The reaction OH* + MeSO3H → O3SMe* + H2O (surface group's replacement) on α-cristobalite SiO2(101) with 4.9 Q3 silanols (single Si-OH) per nm² (1.63 nm² surface cell) was studied in transition-state theory on RPBE//r²SCAN+rVV10 (remark: not checked against measurements), where its log10(rate/s⁻¹) per free site from the gas at 1 Torr, 100 °C equals -12.3, its log10(rate/s⁻¹) per free site from the gas at 1 Torr, 200 °C equals -9.7, its log10(rate/s⁻¹) per free site from the gas at 1 Torr, 300 °C equals -8.0, its log10(rate/s⁻¹) per free site from the gas at 1 Torr, 400 °C equals -6.7, its common logarithm of the rate constant in s⁻¹ for the adsorbed reactant to cross the barrier at 100 °C equals -5.9 and its common logarithm of the rate constant in s⁻¹ for the adsorbed reactant to cross the barrier at 200 °C equals -2.1.

The etch step (*Si)(*SiF)2SiF + MeOH(g) → (*Si)(*SiF)2Si(OCH3) + HF(g) (MeOH replacing F) on F-terminated Si(110) (one F per surface Si atom) (1.25 nm² surface cell) was studied in transition-state theory on HSE06-D3(BJ)//r²SCAN+rVV10 (remark: r2SCAN+rVV10 missed its lab check on barriers), where its log10(r/s⁻¹) for barrier crossing per vacant site from the gas at 1 Torr and 25 °C equals -12.2, its log10(r/s⁻¹) for barrier crossing per vacant site from the gas at 1 Torr and 250 °C equals -6.5, its log10(r/s⁻¹) for barrier crossing per vacant site from the gas at 1 Torr and 600 °C equals -3.3, its log10 of the rate constant in s⁻¹ for passage from the adsorbed state through the TS at 25 °C equals -7.5, its log10 of the rate constant in s⁻¹ for passage from the adsorbed state through the TS at 250 °C equals 0.9 and its log10 of the rate constant in s⁻¹ for passage from the adsorbed state through the TS at 600 °C equals 5.4.

The etch step (*Ge)(*GeH)2GeH + HCl(g) → (*Ge)(*GeH)2GeCl + H2(g) (HCl replacing H) on Ge(110), with one H on each top Ge atom (1.36 nm² cell) was studied in transition-state theory on HSE06-D3(BJ)//r²SCAN+rVV10 with a ωB97M-V cluster correction (remark: r2SCAN+rVV10 missed its lab check on barriers), where its log10(r/s⁻¹) for barrier crossing per vacant site from the gas at 1 Torr and 25 °C equals -20.0, its log10(r/s⁻¹) for barrier crossing per vacant site from the gas at 1 Torr and 250 °C equals -9.9, its log10(r/s⁻¹) for barrier crossing per vacant site from the gas at 1 Torr and 600 °C equals -4.5 and its log10 of the rate constant in s⁻¹ for passage from the adsorbed state through the TS at 25 °C equals -13.0.

The reaction GeCl2(g) → GeCl2* (addition to dangling bonds; the Ge atom bridges the two sites) at two bonded surface atoms (bare Ge and bare Ge) on H-terminated Si(110) except at the reaction site (1.25 nm² surface cell) was studied in transition-state theory on r²SCAN+rVV10 (remark: this method missed its lab check on barriers; a barrierless path may exist), where its log10(rate/s⁻¹) per free site from the gas at 1 Torr, 800 °C equals 4.2, its log10(rate/s⁻¹) per free site from the gas at 1 Torr, 1000 °C equals 3.8, its common logarithm of the rate constant in s⁻¹ for the adsorbed reactant to cross the barrier at 400 °C equals 10.9, its common logarithm of the rate constant in s⁻¹ for the adsorbed reactant to cross the barrier at 600 °C equals 11.2, its common logarithm of the rate constant in s⁻¹ for the adsorbed reactant to cross the barrier at 800 °C equals 11.4 and its common logarithm of the rate constant in s⁻¹ for the adsorbed reactant to cross the barrier at 1000 °C equals 11.6.